Relaxed structures from a DFT study of Ir on Si's site at the 30° Shockley partial in Si (Fd-3m)

They can include metastable forms and reference structures, such as a clean host or a free molecule. Learned potentials proposed many of the starting structures, and made any amorphous part.

The defect in the dipole's cell (IrSi575, net moment 1 μB), relaxed in r2SCAN:
576
Lattice="20.5541 -18.8822 0.9265 19.5229 18.8822 -0.7957 0 0 15.3992" pbc="T T T"
Si 11.995 9.029 -0.312
Si 27.568 9.823 -0.267
Si 16.5 5.889 -0.15
Si 25.384 6.668 -0.18
Si 25.364 9.018 -0.186
Si 14.235 9.809 -0.197
Si 14.262 12.176 -0.173
Si 21.018 2.741 -0.051
Si 16.55 3.532 -0.086
Si 23.226 3.53 -0.078
Si 23.173 5.882 -0.128
Si 18.726 6.668 -0.124
Si 18.708 9.024 -0.136
Si 20.931 9.807 -0.134
Si 20.94 12.164 -0.103
Si 23.16 12.949 -0.131
Si 16.504 12.953 -0.109
Si 23.193 15.305 -0.064
Si 16.563 15.312 -0.032
Si 18.804 16.107 -0.011
Si 12.379 -0.411 0.14
Si 14.55 0.389 0.066
Si 21.118 0.387 0.055
Si 25.794 -2.74 0.223
Si 12.423 -2.779 0.265
Si 28.102 -6.647 0.403
Si 10.289 -6.036 0.435
Si 10.284 -3.727 0.436
Si 30.346 -5.865 0.539
Si 30.389 -3.49 0.461
Si 8.049 -6.727 0.555
Si 5.877 -2.773 0.672
Si 5.951 -0.392 0.85
Si 32.629 -2.737 0.872
Si 3.787 0.411 0.942
Si 39.55 -0.407 1.069
Si 37.358 0.397 1.123
Si 4.063 2.766 1.163
Si 6.332 3.532 1.243
Si 32.826 -0.388 1.291
Si 6.377 5.897 1.319
Si 33.115 3.607 1.434
Si 33.134 5.945 1.479
Si 8.626 6.651 1.519
Si 30.908 2.867 1.645
Si 28.702 6.712 1.603
Si 28.689 9.051 1.628
Si 10.883 9.825 1.595
Si 9.185 -0.624 1.717
Si 10.949 2.695 1.681
Si 13.136 5.88 1.683
Si 26.51 5.881 1.725
Si 15.359 9.029 1.741
Si 24.255 9.799 1.748
Si 24.351 2.743 1.844
Si 13.173 3.517 1.762
Si 26.556 3.522 1.766
Si 19.842 5.882 1.81
Si 15.368 6.668 1.76
Si 22.06 6.664 1.798
Si 22.038 9.017 1.788
Si 17.591 9.81 1.787
Si 24.255 12.148 1.776
Si 17.609 12.169 1.819
Si 19.838 12.954 1.833
Si 28.835 -0.396 1.926
Si 24.475 0.39 1.933
Si 17.679 2.744 1.861
Si 19.896 3.527 1.864
Si 19.889 15.311 1.907
Si 22.113 16.108 1.886
Si 15.596 -0.399 2.04
Si 22.272 -0.4 1.971
Si 11.245 0.368 2.036
Si 17.801 0.392 2
Si 17.963 -16.116 2.097
Si 20.189 -15.318 2.079
Si 20.19 -3.534 2.104
Si 15.726 -2.754 2.126
Si 22.412 -2.752 2.103
Si 20.24 -12.961 2.15
Si 15.823 -12.158 2.204
Si 22.47 -12.176 2.167
Si 15.824 -9.809 2.228
Si 22.489 -9.816 2.195
Si 18.04 -9.025 2.191
Si 24.722 -9.036 2.242
Si 18.02 -6.672 2.177
Si 24.715 -6.674 2.219
Si 13.572 -5.907 2.241
Si 20.238 -5.888 2.165
Si 13.528 -3.553 2.191
Si 26.917 -3.523 2.204
Si 11.389 -9.068 2.347
Si 26.946 -5.885 2.297
Si 9.169 -2.884 2.328
Si 29.145 -2.717 2.29
Si 30.891 0.606 2.254
Si 29.202 -9.848 2.404
Si 11.376 -6.729 2.37
Si 31.468 -6.682 2.492
Si 6.943 -5.957 2.5
Si 6.96 -3.618 2.547
Si 33.711 -5.912 2.676
Si 7.255 0.366 2.698
Si 33.776 -3.549 2.77
Si 36.033 -2.775 2.836
Si 2.716 -0.405 2.861
Si 0.525 0.4 2.914
Si 36.293 -0.419 3.045
Si 34.127 0.381 3.134
Si 7.476 2.707 3.151
Si 34.2 2.762 3.309
Si 32.028 6.715 3.422
Si 9.746 3.434 3.537
Si 29.793 3.712 3.536
Si 9.752 5.826 3.479
Si 29.789 6.021 3.539
Si 11.998 9.022 3.547
Si 11.99 6.643 3.585
Si 27.584 9.808 3.581
Si 14.316 2.738 3.729
Si 27.655 2.761 3.701
Si 16.494 5.885 3.702
Si 23.183 5.882 3.718
Si 18.72 6.667 3.727
Si 25.397 6.666 3.66
Si 18.706 9.024 3.714
Si 25.371 9.018 3.659
Si 14.235 9.809 3.658
Si 20.93 9.809 3.716
Si 14.26 12.178 3.688
Si 20.945 12.166 3.746
Si 16.5 12.953 3.75
Si 23.168 12.952 3.717
Si 27.7 0.393 3.82
Si 21.028 2.742 3.796
Si 16.542 3.527 3.766
Si 23.236 3.529 3.768
Si 16.559 15.312 3.835
Si 23.214 15.31 3.783
Si 18.795 16.107 3.85
Si 18.955 -0.396 3.915
Si 25.526 -0.4 3.903
Si 14.437 0.387 3.947
Si 21.159 0.388 3.892
Si 21.274 -16.114 3.997
Si 16.883 -15.314 4.046
Si 23.517 -15.32 4.022
Si 16.853 -3.539 4.048
Si 19.063 -2.749 4.019
Si 12.225 -0.428 4.046
Si 16.918 -12.958 4.111
Si 23.576 -12.961 4.095
Si 19.138 -12.171 4.085
Si 19.147 -9.814 4.113
Si 21.371 -9.032 4.117
Si 21.354 -6.675 4.1
Si 16.906 -5.892 4.103
Si 23.579 -5.896 4.127
Si 23.532 -3.54 4.056
Si 12.415 -2.775 4.122
Si 25.753 -2.747 4.09
Si 25.818 -12.185 4.161
Si 12.51 -9.835 4.243
Si 25.845 -9.817 4.182
Si 14.715 -9.029 4.163
Si 14.695 -6.68 4.154
Si 28.085 -9.037 4.3
Si 28.095 -6.657 4.251
Si 10.246 -5.916 4.292
Si 10.225 -3.555 4.299
Si 30.353 -3.455 4.297
Si 8.047 -6.728 4.406
Si 30.335 -5.843 4.36
Si 5.918 -2.792 4.515
Si 6.13 -0.429 4.638
Si 32.635 -2.737 4.672
Si 3.922 0.392 4.747
Si 30.934 0.607 4.711
Si 32.986 -0.404 5.031
Si 39.494 -0.407 4.961
Si 37.302 0.397 5.027
Si 4.082 2.757 5.003
Si 6.345 3.521 5.077
Si 6.385 5.89 5.161
Si 33.133 3.611 5.253
Si 33.141 5.948 5.323
Si 30.933 2.86 5.367
Si 8.631 6.648 5.365
Si 10.875 9.844 5.438
Si 10.921 2.681 5.546
Si 13.127 5.869 5.541
Si 28.698 6.719 5.502
Si 28.69 9.056 5.502
Si 13.158 3.501 5.619
Si 26.542 3.546 5.623
Si 26.501 5.898 5.586
Si 15.361 6.66 5.613
Si 22.062 6.665 5.642
Si 15.357 9.024 5.593
Si 22.038 9.017 5.635
Si 17.59 9.805 5.638
Si 24.254 9.796 5.594
Si 24.251 12.145 5.628
Si 28.984 -0.36 5.679
Si 17.684 2.745 5.706
Si 24.344 2.745 5.702
Si 19.899 3.528 5.709
Si 19.845 5.882 5.656
Si 17.612 12.165 5.669
Si 19.842 12.952 5.681
Si 22.123 16.108 5.73
Si 15.63 -0.401 5.844
Si 22.246 -0.401 5.848
Si 17.826 0.393 5.82
Si 24.442 0.392 5.821
Si 19.894 15.31 5.755
Si 20.182 -15.317 5.937
Si 17.954 -16.116 5.957
Si 20.236 -12.96 6.004
Si 15.827 -12.155 6.049
Si 22.466 -12.172 6.02
Si 22.488 -9.812 6.046
Si 18.04 -9.025 6.043
Si 18.016 -6.672 6.031
Si 20.233 -5.89 6.019
Si 13.535 -3.556 6.039
Si 20.177 -3.536 5.959
Si 15.733 -2.754 5.965
Si 22.392 -2.753 5.96
Si 11.088 0.349 5.987
Si 15.824 -9.806 6.079
Si 24.722 -9.031 6.094
Si 24.717 -6.668 6.069
Si 13.578 -5.909 6.084
Si 26.951 -5.877 6.145
Si 26.919 -3.509 6.055
Si 29.153 -2.689 6.137
Si 11.39 -9.069 6.172
Si 11.381 -6.732 6.171
Si 29.202 -9.851 6.253
Si 31.446 -6.655 6.331
Si 9.144 -2.874 6.306
Si 6.938 -5.96 6.354
Si 6.944 -3.623 6.426
Si 33.692 -5.899 6.528
Si 33.731 -3.532 6.619
Si 35.993 -2.765 6.688
Si 2.777 -0.404 6.66
Si 0.584 0.399 6.727
Si 7.09 0.395 6.652
Si 36.153 -0.401 6.937
Si 9.14 -0.621 6.961
Si 33.945 0.42 7.043
Si 7.447 2.726 7.022
Si 34.158 2.782 7.166
Si 9.745 5.833 7.333
Si 32.031 6.716 7.27
Si 9.732 3.444 7.394
Si 29.852 3.543 7.372
Si 29.832 5.904 7.382
Si 11.982 6.655 7.435
Si 11.989 9.039 7.393
Si 27.569 9.823 7.432
Si 27.658 2.769 7.542
Si 25.381 6.676 7.512
Si 25.363 9.023 7.51
Si 14.231 9.813 7.505
Si 14.255 12.181 7.531
Si 27.843 0.424 7.612
Si 14.331 2.735 7.575
Si 21.016 2.742 7.646
Si 16.551 3.532 7.613
Si 23.223 3.534 7.617
Si 16.501 5.888 7.551
Si 23.172 5.885 7.569
Si 18.727 6.667 7.576
Si 18.709 9.024 7.565
Si 20.932 9.806 7.566
Si 20.941 12.163 7.598
Si 23.161 12.947 7.569
Si 16.497 12.955 7.593
Si 23.195 15.304 7.638
Si 25.632 -0.393 7.72
Si 16.546 15.314 7.676
Si 18.793 16.107 7.694
Si 21.289 -16.115 7.842
Si 12.379 -0.411 7.839
Si 18.911 -0.397 7.776
Si 14.551 0.388 7.766
Si 21.115 0.389 7.751
Si 16.861 -15.318 7.901
Si 23.529 -15.322 7.863
Si 23.581 -12.962 7.94
Si 19.132 -12.173 7.937
Si 21.356 -6.673 7.95
Si 16.84 -3.537 7.901
Si 23.53 -3.534 7.903
Si 19.048 -2.75 7.872
Si 25.754 -2.743 7.938
Si 16.909 -12.96 7.963
Si 25.824 -12.191 8.006
Si 19.147 -9.816 7.963
Si 25.846 -9.821 8.03
Si 14.709 -9.033 8.014
Si 21.371 -9.031 7.968
Si 14.684 -6.683 8.007
Si 16.895 -5.891 7.955
Si 23.583 -5.892 7.977
Si 12.424 -2.779 7.964
Si 12.495 -9.82 8.093
Si 28.084 -9.037 8.15
Si 28.088 -6.656 8.104
Si 10.29 -6.036 8.134
Si 10.286 -3.727 8.135
Si 30.321 -5.829 8.214
Si 30.324 -3.439 8.156
Si 8.05 -6.727 8.254
Si 5.879 -2.773 8.372
Si 32.594 -2.718 8.541
Si 5.951 -0.392 8.55
Si 3.787 0.411 8.643
Si 39.547 -0.407 8.772
Si 37.355 0.396 8.826
Si 4.064 2.766 8.864
Si 6.332 3.533 8.944
Si 32.82 -0.377 8.98
Si 6.377 5.898 9.02
Si 33.114 3.607 9.132
Si 33.134 5.946 9.178
Si 8.626 6.652 9.22
Si 30.906 2.871 9.345
Si 28.702 6.716 9.304
Si 28.69 9.054 9.329
Si 10.87 9.855 9.292
Si 9.185 -0.625 9.417
Si 10.949 2.695 9.38
Si 13.136 5.881 9.383
Si 26.502 5.907 9.425
Si 15.358 9.031 9.441
Si 24.256 9.798 9.448
Si 24.345 2.751 9.54
Si 13.173 3.517 9.462
Si 26.539 3.559 9.463
Si 19.843 5.881 9.509
Si 15.367 6.669 9.459
Si 22.06 6.664 9.497
Si 22.039 9.017 9.487
Si 17.59 9.81 9.486
Si 24.256 12.147 9.476
Si 17.607 12.17 9.518
Si 19.837 12.954 9.532
Si 28.818 -0.37 9.62
Si 24.468 0.399 9.621
Si 17.679 2.744 9.561
Si 19.896 3.527 9.563
Si 19.886 15.311 9.606
Si 22.112 16.107 9.586
Si 15.596 -0.4 9.74
Si 22.266 -0.397 9.667
Si 11.245 0.368 9.736
Si 17.801 0.391 9.7
Si 17.962 -16.117 9.798
Si 20.188 -15.319 9.78
Si 20.176 -3.534 9.806
Si 15.727 -2.754 9.826
Si 22.392 -2.749 9.805
Si 20.239 -12.962 9.851
Si 15.822 -12.158 9.904
Si 22.469 -12.177 9.868
Si 15.824 -9.808 9.929
Si 22.488 -9.817 9.896
Si 18.04 -9.025 9.891
Si 24.72 -9.037 9.943
Si 18.019 -6.672 9.878
Si 24.711 -6.675 9.919
Si 13.572 -5.906 9.941
Si 20.236 -5.888 9.867
Si 13.528 -3.553 9.891
Si 26.892 -3.521 9.906
Si 30.885 0.608 9.946
Si 11.39 -9.066 10.047
Si 26.94 -5.884 10
Si 9.171 -2.885 10.028
Si 29.107 -2.692 10.008
Si 29.2 -9.846 10.105
Si 11.377 -6.728 10.07
Si 31.44 -6.636 10.184
Si 6.944 -5.958 10.199
Si 6.963 -3.619 10.247
Si 33.693 -5.901 10.375
Si 7.256 0.366 10.398
Si 33.71 -3.538 10.466
Si 35.992 -2.771 10.538
Si 2.715 -0.405 10.561
Si 0.524 0.4 10.615
Si 36.282 -0.418 10.746
Si 34.114 0.38 10.836
Si 7.477 2.708 10.851
Si 34.197 2.76 11.008
Si 32.029 6.715 11.122
Si 9.747 3.435 11.237
Si 29.791 3.714 11.236
Si 9.753 5.827 11.178
Si 29.79 6.023 11.24
Si 11.993 9.033 11.237
Si 11.988 6.651 11.28
Si 27.584 9.808 11.282
Si 14.317 2.736 11.428
Si 27.64 2.798 11.388
Si 16.495 5.884 11.4
Si 23.182 5.883 11.419
Si 18.721 6.666 11.426
Si 25.394 6.672 11.366
Si 18.707 9.023 11.412
Si 25.37 9.022 11.363
Si 14.232 9.815 11.354
Si 20.931 9.808 11.415
Si 14.252 12.184 11.383
Si 20.946 12.165 11.445
Si 16.495 12.955 11.446
Si 23.169 12.95 11.417
Si 27.673 0.442 11.495
Si 21.026 2.743 11.496
Si 16.543 3.526 11.465
Si 23.233 3.53 11.468
Si 16.543 15.315 11.527
Si 23.215 15.309 11.481
Si 18.784 16.108 11.544
Si 18.954 -0.395 11.615
Si 25.512 -0.388 11.592
Si 14.438 0.386 11.647
Si 21.158 0.39 11.592
Si 21.275 -16.114 11.698
Si 16.88 -15.315 11.746
Si 23.517 -15.319 11.723
Si 19.058 -2.749 11.723
Si 12.225 -0.429 11.746
Si 16.917 -12.959 11.811
Si 23.576 -12.959 11.796
Si 19.137 -12.171 11.785
Si 19.148 -9.813 11.814
Si 21.373 -9.029 11.817
Si 21.356 -6.672 11.802
Si 16.905 -5.892 11.804
Si 23.583 -5.889 11.829
Si 16.85 -3.539 11.751
Si 23.518 -3.534 11.754
Si 12.416 -2.775 11.822
Si 25.736 -2.731 11.786
Si 25.818 -12.184 11.862
Si 12.51 -9.835 11.943
Si 25.845 -9.815 11.883
Si 14.715 -9.029 11.863
Si 14.695 -6.68 11.855
Si 28.084 -9.035 12.002
Si 28.092 -6.656 11.953
Si 10.246 -5.916 11.992
Si 10.226 -3.555 12
Si 8.047 -6.727 12.106
Si 30.315 -5.814 12.082
Si 30.249 -3.4 12.077
Si 5.919 -2.792 12.214
Si 6.131 -0.429 12.337
Si 32.592 -2.724 12.408
Si 3.923 0.393 12.446
Si 30.908 0.578 12.399
Si 32.972 -0.399 12.737
Si 39.49 -0.406 12.66
Si 37.296 0.398 12.726
Si 4.083 2.757 12.703
Si 6.346 3.522 12.777
Si 6.386 5.891 12.86
Si 33.121 3.595 12.952
Si 33.134 5.938 13.023
Si 30.916 2.838 13.066
Si 8.632 6.65 13.064
Si 10.878 9.844 13.135
Si 10.921 2.681 13.245
Si 13.127 5.87 13.235
Si 28.698 6.718 13.203
Si 28.689 9.055 13.203
Si 28.923 -0.442 13.307
Si 13.158 3.502 13.316
Si 26.541 3.541 13.33
Si 26.501 5.895 13.291
Si 15.361 6.661 13.31
Si 22.062 6.664 13.343
Si 15.356 9.024 13.288
Si 22.038 9.016 13.335
Si 17.59 9.805 13.335
Si 24.254 9.796 13.298
Si 24.251 12.145 13.329
Si 17.684 2.745 13.407
Si 24.342 2.746 13.403
Si 19.9 3.528 13.411
Si 19.845 5.882 13.356
Si 17.612 12.165 13.364
Si 19.842 12.952 13.378
Si 19.894 15.31 13.447
Si 22.123 16.108 13.425
Si 15.631 -0.4 13.545
Si 22.245 -0.399 13.548
Si 17.827 0.393 13.521
Si 24.441 0.393 13.522
Si 20.183 -15.314 13.636
Si 17.954 -16.114 13.656
Si 20.24 -12.955 13.703
Si 15.822 -12.161 13.749
Si 22.471 -12.164 13.72
Si 22.498 -9.8 13.746
Si 18.038 -9.027 13.743
Si 18.015 -6.673 13.731
Si 20.233 -5.89 13.719
Si 13.535 -3.556 13.74
Si 20.177 -3.536 13.662
Si 27.011 -3.426 13.709
Si 15.732 -2.754 13.668
Si 22.394 -2.752 13.664
Si 11.088 0.349 13.687
Si 15.822 -9.811 13.779
Si 24.736 -9.011 13.794
Si 24.74 -6.638 13.768
Si 13.577 -5.909 13.784
Si 26.988 -5.824 13.844
Si 11.389 -9.07 13.873
Si 11.38 -6.733 13.871
Ir 29.192 -2.653 13.942
Si 29.204 -9.848 13.952
Si 31.447 -6.656 14.031
Si 9.144 -2.874 14.005
Si 6.937 -5.96 14.054
Si 6.943 -3.623 14.125
Si 33.693 -5.898 14.228
Si 33.731 -3.531 14.323
Si 35.994 -2.765 14.389
Si 2.777 -0.404 14.358
Si 0.584 0.4 14.423
Si 7.09 0.395 14.351
Si 36.149 -0.4 14.637
Si 9.14 -0.621 14.661
Si 33.939 0.418 14.749
Si 7.447 2.725 14.721
Si 34.155 2.78 14.867
Si 9.746 5.832 15.032
Si 32.029 6.71 14.97
Si 9.732 3.443 15.093
Si 29.85 3.532 15.072
Si 29.83 5.896 15.081
Si 11.985 6.65 15.131
Si 27.67 2.729 15.231
Si 27.848 0.362 15.303
Si 14.33 2.737 15.274
Si 25.625 -0.394 15.426
Si 21.289 -16.114 15.54
Si 18.914 -0.397 15.477
Si 16.858 -15.318 15.599
Si 23.529 -15.321 15.561
Si 23.583 -12.96 15.638
Si 19.132 -12.172 15.636
Si 21.362 -6.671 15.648
Si 16.842 -3.537 15.602
Si 23.555 -3.533 15.594
Si 19.051 -2.75 15.575
Si 16.909 -12.96 15.662
Si 25.825 -12.188 15.704
Si 19.149 -9.815 15.662
Si 25.85 -9.817 15.728
Si 14.708 -9.035 15.714
Si 21.374 -9.028 15.667
Si 14.684 -6.685 15.707
Si 16.895 -5.892 15.655
Si 23.591 -5.888 15.675
Si 12.494 -9.824 15.792
Si 28.087 -9.031 15.847
